DFT results

compound, case, method, remark, result
amorphous Ga-Zn oxide (Ga:Zn = 1:1), "O atom (neighbours Ga at 1.84 Å (which has 4 O), Ga at 1.92 Å (4 O), Zn at 1.98 Å (3 O); 2.45 Å from the defect) at an O vacancy holding one H (charge +1; as H on metal; the missing O was bonded to 1 Ga and 3 Zn; nearest metals Zn at 1.9 Å, Zn at 1.9 Å, Ga at 2.0 Å, Zn at 2.4 Å and Zn at 3.7 Å)", LAK on r²SCAN geometries, such values missed their lab check; a learned potential made the glass, ¹⁷O quadrupole coupling C_Q (eQV_zz/h) 4.77 MHz; ηQ 0.87
amorphous 1:1:4 indium-gallium-zinc oxide, "O atom (bonded to 1 In and 3 Zn; 2.95 Å from the defect) at an O vacancy holding one H (charge -1; as H on metal; the missing O was bonded to 1 In and 3 Zn; nearest metals Zn at 1.7 Å, Zn at 1.9 Å, Zn at 2.0 Å, In at 2.4 Å and Zn at 3.6 Å)", HSE06 on r²SCAN geometries, "such values missed their lab check; a learned potential made the glass; it may ionize in a larger cell; metals trap two of the electrons, and in HSE06 such forms are almost never as stable as charge +1; includes a lasting rearrangement of the glass; the sign means little, as η is near 1", ¹⁷O quadrupole coupling C_Q (eQV_zz/h) 1.65 MHz
amorphous indium gallium oxide with an atomic In:Ga ratio of 1:5, "O atom (of a hydroxyl; neighbours Ga at 1.88 Å (which has 5 O), Ga at 1.88 Å (4 O); H at 0.971 Å; 0.97 Å from the defect) at interstitial H (charge +1; as a hydroxyl; nearest metals Ga at 2.4 Å, Ga at 2.5 Å, Ga at 2.7 Å, Ga at 2.7 Å and In at 3.5 Å)", r2SCAN, such values missed their lab check; a learned potential made the glass; includes a lasting rearrangement of the glass, ¹⁷O quadrupole coupling C_Q (eQV_zz/h) 7.26 MHz; ηQ 0.73
amorphous 1:3:2 indium-gallium-zinc oxide, "O atom (bonded to 2 Ga; 3.28 Å from the defect) at an O vacancy holding one H (charge +1; as H on metal; the missing O was bonded to 2 In and 1 Ga; nearest metals In at 1.9 Å, In at 2.1 Å, Ga at 2.8 Å, Zn at 3.3 Å and Ga at 3.4 Å)", HSE06 on r²SCAN geometries, such values missed their lab check; a learned potential made the glass, ¹⁷O quadrupole coupling C_Q (eQV_zz/h) -5.26 MHz
amorphous 3:1:1 indium-gallium-zinc oxide, "O atom (bonded to 4 In; 3.55 Å from the defect) at an O vacancy holding one H (charge -1; as H on metal; the missing O was bonded to 2 In and 1 Ga; nearest metals In at 2.0 Å, Ga at 2.2 Å, In at 2.3 Å, In at 3.4 Å and Ga at 3.6 Å)", HSE06 on r²SCAN geometries, "such values missed their lab check; a learned potential made the glass; metals trap two of the electrons, and in HSE06 such forms are almost never as stable as charge +1", ¹⁷O quadrupole coupling C_Q (eQV_zz/h) 3.05 MHz
amorphous indium gallium oxide with an atomic In:Ga ratio of 1:2, "O atom (bonded to 1 In and 2 Ga; 2.66 Å from the defect) at an O vacancy holding one H (charge +1; as H on metal; the missing O was bonded to 3 Ga; nearest metals Ga at 1.6 Å, Ga at 2.8 Å, Ga at 2.9 Å, In at 3.1 Å and Ga at 3.5 Å)", HSE06 on r²SCAN geometries, such values missed their lab check; a learned potential made the glass, ¹⁷O quadrupole coupling C_Q (eQV_zz/h) 5.24 MHz
amorphous Ga-Zn oxide (Ga:Zn = 2:1), "O atom (bonded to 3 Ga and 1 Zn; to 2 Ga and 2 Zn without the defect; 2.16 Å from the defect) at an O vacancy (charge +2; the missing O was bonded to 2 Ga and 1 Zn; nearest metals Ga at 2.1 Å, Zn at 2.1 Å, Ga at 2.5 Å, Zn at 2.8 Å and Ga at 3.1 Å)", r2SCAN, such values missed their lab check; a learned potential made the glass; includes a lasting rearrangement of the glass, ¹⁷O quadrupole coupling C_Q (eQV_zz/h) 2.49 MHz; ηQ 0.46
InGaZnO4 with an amorphous structure, "O atom (bonded to 1 In, 1 Ga and 2 Zn; 2.92 Å from the defect) at an O vacancy with one H 4.2 Å away (charge -1; as H on metal; the missing O was bonded to 2 In, 1 Ga and 1 Zn; the metals nearest to the vacant site are In at 1.6 Å, In at 2.0 Å, Zn at 2.2 Å, Ga at 3.3 Å and Ga at 3.4 Å)", LAK on r²SCAN geometries, "such values missed their lab check; a learned potential made the glass; metals trap two of the electrons, and in HSE06 such forms are almost never as stable as charge +1", ¹⁷O quadrupole coupling C_Q (eQV_zz/h) 2.01 MHz
amorphous indium gallium oxide with an atomic In:Ga ratio of 2:1, "O atom (bonded to 3 In; 2.89 Å from the defect) at interstitial H (charge -1; as H on metal; nearest metals In at 1.7 Å, In at 2.7 Å, In at 2.9 Å, In at 3.3 Å and In at 3.4 Å)", r2SCAN, such values missed their lab check; a learned potential made the glass; usually not the lowest form at this charge; includes a lasting rearrangement of the glass, ¹⁷O quadrupole coupling C_Q (eQV_zz/h) 4.57 MHz; ηQ 0.23
amorphous indium zinc oxide with an atomic In:Zn ratio of 5:1, "O atom (of a hydroxyl; neighbours In at 2.22 Å (which has 6 O), In at 2.29 Å (5 O), In at 2.40 Å (6 O); H at 0.972 Å; 0.97 Å from the defect) at interstitial H (charge -1; as a hydroxyl; nearest metals Zn at 2.6 Å, In at 2.6 Å, In at 2.7 Å, In at 2.8 Å and In at 2.8 Å)", r2SCAN, "such values missed their lab check; a learned potential made the glass; it may ionize in a larger cell; metals trap two of the electrons, and in HSE06 such forms are almost never as stable as charge +1; includes a lasting rearrangement of the glass", ¹⁷O quadrupole coupling C_Q (eQV_zz/h) -6.18 MHz; ηQ 0.13
amorphous In-Ga oxide (In:Ga = 1:1), "O atom (bonded to 1 In and 2 Ga; 2.64 Å from the defect) at an O vacancy with one H 2.1 Å away (charge -1; as H on metal; the missing O was bonded to 3 Ga; the metals nearest to the vacant site are Ga at 1.7 Å, In at 1.7 Å, Ga at 2.7 Å, Ga at 3.3 Å and Ga at 3.4 Å)", HSE06 on r²SCAN geometries, "such values missed their lab check; a learned potential made the glass; metals trap two of the electrons, and in HSE06 such forms are almost never as stable as charge +1; includes a lasting rearrangement of the glass", ¹⁷O quadrupole coupling C_Q (eQV_zz/h) 5.01 MHz
amorphous indium zinc oxide with an atomic In:Zn ratio of 1:5, "O atom (bonded to 3 In and 1 Zn; 3.56 Å from the defect) at an O vacancy with one H 3.5 Å away (charge -1; as H on metal; the missing O was bonded to 1 In and 3 Zn; the metals nearest to the vacant site are In at 1.6 Å, Zn at 1.9 Å, Zn at 2.6 Å, Zn at 2.6 Å and Zn at 3.0 Å)", LAK on r²SCAN geometries, "such values missed their lab check; a learned potential made the glass; metals trap two of the electrons, and in HSE06 such forms are almost never as stable as charge +1; includes a lasting rearrangement of the glass", ¹⁷O quadrupole coupling C_Q (eQV_zz/h) -1.52 MHz
amorphous 2:3:1 indium-gallium-zinc oxide, "O atom (bonded to 1 In, 2 Ga and 1 Zn; to 1 In and 2 Ga without the defect; 3.64 Å from the defect) at an O vacancy (charge +2; the missing O was bonded to 2 Ga and 1 Zn; nearest metals Ga at 2.0 Å, Zn at 2.1 Å, Zn at 2.7 Å, Ga at 3.2 Å and Ga at 3.2 Å)", r2SCAN, such values missed their lab check; a learned potential made the glass; includes a lasting rearrangement of the glass, ¹⁷O quadrupole coupling C_Q (eQV_zz/h) 3.45 MHz; ηQ 0.58
Ga2O3 with an amorphous structure, "O atom (bonded to 3 Ga; 3.24 Å from the defect) at an O vacancy (charge +2; the missing O was bonded to 3 Ga; nearest metals Ga at 2.4 Å, Ga at 2.5 Å, Ga at 2.7 Å, Ga at 3.1 Å and Ga at 3.7 Å)", LAK on r²SCAN geometries, such values missed their lab check; a learned potential made the glass; includes a lasting rearrangement of the glass, ¹⁷O quadrupole coupling C_Q (eQV_zz/h) 5.71 MHz
amorphous In-Zn oxide (In:Zn = 1:3), "O atom (bonded to 1 In and 3 Zn; 3.12 Å from the defect) at an O vacancy with one H 3.2 Å away (charge -1; as H on metal; the missing O was bonded to 4 Zn; the metals nearest to the vacant site are Zn at 1.5 Å, Zn at 1.6 Å, Zn at 2.0 Å, Zn at 2.7 Å and Zn at 3.2 Å)", LAK on r²SCAN geometries, "such values missed their lab check; a learned potential made the glass; it may ionize in a larger cell; metals trap two of the electrons, and in HSE06 such forms are almost never as stable as charge +1", ¹⁷O quadrupole coupling C_Q (eQV_zz/h) -3.27 MHz
amorphous indium zinc oxide with an atomic In:Zn ratio of 1:1, "O atom (bonded to 3 In and 1 Zn; 3.23 Å from the defect) at an O vacancy (charge 0; the missing O was bonded to 1 In and 3 Zn; nearest metals In at 1.9 Å, Zn at 2.0 Å, Zn at 2.3 Å, Zn at 2.4 Å and In at 2.9 Å)", r2SCAN, such values missed their lab check; a learned potential made the glass; it may ionize in a larger cell, ¹⁷O quadrupole coupling C_Q (eQV_zz/h) 3.99 MHz; ηQ 0.60
amorphous In-Ga-Zn oxide (In:Ga:Zn = 1:1:2), "O atom (bonded to 2 In and 2 Zn at 1.90 to 2.34 Å), defect-free, quenched sample 7", r2SCAN, such values missed their lab check; a learned potential made the glass, ¹⁷O quadrupole coupling C_Q (eQV_zz/h) 2.54 MHz; ηQ 0.49
amorphous In-Ga-Zn oxide (In:Ga:Zn = 2:1:3), "O atom (bonded to 2 In and 2 Zn at 1.94 to 2.28 Å), defect-free, quenched sample 4", HSE06 on r²SCAN geometries, such values missed their lab check; a learned potential made the glass, ¹⁷O quadrupole coupling C_Q (eQV_zz/h) 2.48 MHz
amorphous indium zinc oxide with an atomic In:Zn ratio of 2:1, "O atom (bonded to 2 In and 2 Zn; 3.30 Å from the defect) at interstitial H (charge +1; as a hydroxyl; nearest metals In at 2.5 Å, In at 2.6 Å, Zn at 2.7 Å, In at 2.8 Å and Zn at 2.9 Å)", HSE06 on r²SCAN geometries, "such values missed their lab check; a learned potential made the glass; the sign means little, as η is near 1", ¹⁷O quadrupole coupling C_Q (eQV_zz/h) -3.90 MHz
amorphous 2:1:2 indium-gallium-zinc oxide, "O atom (bonded to 2 In and 1 Zn; to 3 In and 1 Zn without the defect; 3.02 Å from the defect) at interstitial H (charge +1; as a hydroxyl; nearest metals Zn at 2.5 Å, Zn at 2.5 Å, Ga at 2.5 Å, In at 2.7 Å and In at 3.2 Å)", LAK on r²SCAN geometries, such values missed their lab check; a learned potential made the glass, ¹⁷O quadrupole coupling C_Q (eQV_zz/h) 4.82 MHz
amorphous In-Ga-Zn oxide (In:Ga:Zn = 1:4:1), "O atom (neighbours Ga at 1.82 Å (which has 4 O), Ga at 1.87 Å (5 O), Ga at 2.03 Å (5 O); 2.81 Å from the defect) at an O vacancy (charge 0; the missing O was bonded to 1 In and 2 Ga; nearest metals Ga at 1.8 Å, In at 1.8 Å, Ga at 2.6 Å, Ga at 3.3 Å and Ga at 3.3 Å)", HSE06 on r²SCAN geometries, such values missed their lab check; a learned potential made the glass, ¹⁷O quadrupole coupling C_Q (eQV_zz/h) 5.16 MHz; ηQ 0.53
amorphous In-Ga-Zn oxide (In:Ga:Zn = 1:2:1), "O atom (bonded to 2 Ga at 1.79 to 1.87 Å), defect-free, quenched sample 5", r2SCAN, such values missed their lab check; a learned potential made the glass, ¹⁷O quadrupole coupling C_Q (eQV_zz/h) -5.40 MHz; ηQ 0.81
amorphous Ga-Zn oxide (Ga:Zn = 5:1), "O atom (bonded to 2 Ga and 1 Zn; 3.34 Å from the defect) at an O vacancy (charge +2; the missing O was bonded to 3 Ga; nearest metals Ga at 2.2 Å, Ga at 2.5 Å, Ga at 2.6 Å, Ga at 3.1 Å and Zn at 3.1 Å)", LAK on r²SCAN geometries, such values missed their lab check; a learned potential made the glass, ¹⁷O quadrupole coupling C_Q (eQV_zz/h) 4.99 MHz
amorphous 3:2:1 indium-gallium-zinc oxide, "O atom (bonded to 1 Ga and 2 Zn; 2.64 Å from the defect) at an O vacancy holding one H (charge -1; as H on metal; the missing O was bonded to 2 In, 1 Ga and 1 Zn; nearest metals Ga at 1.6 Å, In at 2.1 Å, In at 2.2 Å, Zn at 2.9 Å and Zn at 3.0 Å)", HSE06 on r²SCAN geometries, "such values missed their lab check; a learned potential made the glass; it may ionize in a larger cell; metals trap two of the electrons, and in HSE06 such forms are almost never as stable as charge +1", ¹⁷O quadrupole coupling C_Q (eQV_zz/h) 5.48 MHz
amorphous 2:1:1 indium-gallium-zinc oxide, "O atom (bonded to 2 In and 1 Ga; to 3 In and 1 Ga without the defect; 3.19 Å from the defect) at an O vacancy (charge 0; the missing O was bonded to 1 In, 2 Ga and 1 Zn; nearest metals Ga at 1.6 Å, Ga at 1.6 Å, In at 2.2 Å, Zn at 2.4 Å and In at 3.7 Å)", r2SCAN, "such values missed their lab check; a learned potential made the glass; the sign means little, as η is near 1", ¹⁷O quadrupole coupling C_Q (eQV_zz/h) -3.74 MHz; ηQ 0.93
amorphous 1:3:6 indium-gallium-zinc oxide, "O atom (bonded to 1 In and 2 Zn; 2.92 Å from the defect) at interstitial H (charge -1; as H on metal; nearest metals Zn at 1.6 Å, Zn at 1.7 Å, Zn at 2.9 Å, Zn at 3.1 Å and Zn at 3.2 Å)", HSE06 on r²SCAN geometries, such values missed their lab check; a learned potential made the glass; usually not the lowest form at this charge; includes a lasting rearrangement of the glass, ¹⁷O quadrupole coupling C_Q (eQV_zz/h) 4.64 MHz
amorphous gallium zinc oxide with an atomic Ga:Zn ratio of 1:5, "O atom (bonded to 1 Ga and 3 Zn; 2.77 Å from the defect) at an O vacancy holding two H (charge 0; as two H on metals; the missing O was bonded to 1 Ga and 3 Zn; nearest metals Zn at 1.6 Å, Ga at 2.0 Å, Zn at 2.2 Å, Zn at 2.3 Å and Ga at 3.3 Å)", LAK on r²SCAN geometries, such values missed their lab check; a learned potential made the glass, ¹⁷O quadrupole coupling C_Q (eQV_zz/h) 2.85 MHz
amorphous In-Zn oxide (In:Zn = 1:2), "O atom (bonded to 2 In and 3 Zn; 3.95 Å from the defect) at interstitial H (charge +1; as a hydroxyl; nearest metals Zn at 2.4 Å, Zn at 2.5 Å, Zn at 2.5 Å, In at 2.6 Å and Zn at 2.6 Å)", r2SCAN, such values missed their lab check; a learned potential made the glass, ¹⁷O quadrupole coupling C_Q (eQV_zz/h) -1.83 MHz; ηQ 0.72
amorphous 4:1:1 indium-gallium-zinc oxide, "O atom (bonded to 3 In and 1 Ga; 3.85 Å from the defect) at an O vacancy holding two H (charge +2; as one H on metal and a hydroxyl; the missing O was bonded to 3 In; nearest metals In at 2.1 Å, In at 2.1 Å, In at 2.2 Å, In at 3.0 Å and In at 3.5 Å)", LAK on r²SCAN geometries, such values missed their lab check; a learned potential made the glass; the structure isn't a minimum in HSE06, ¹⁷O quadrupole coupling C_Q (eQV_zz/h) -1.93 MHz
amorphous 10:1:1 indium-gallium-zinc oxide, "O atom (bonded to 4 In; 3.18 Å from the defect) at an O vacancy with one H 2.1 Å away (charge -1; as H on metal; the missing O was bonded to 3 In and 1 Zn; the metals nearest to the vacant site are In at 1.6 Å, In at 1.8 Å, Zn at 2.4 Å, In at 2.8 Å and In at 3.5 Å)", LAK on r²SCAN geometries, "such values missed their lab check; a learned potential made the glass; it may ionize in a larger cell; metals trap two of the electrons, and in HSE06 such forms are almost never as stable as charge +1; the sign means little, as η is near 1", ¹⁷O quadrupole coupling C_Q (eQV_zz/h) 1.27 MHz